First-principles data

Within rev-vdW-DF2, CH<sub>3</sub>CHCH<sub>2</sub> on Rh(111) is found to have a shortest bond from adsorbate C to surface Rh of 2.17 Å, a longest C-H bond length within the adsorbate of 1.11 Å and a longest C-C bond length within the adsorbate of 1.50 Å.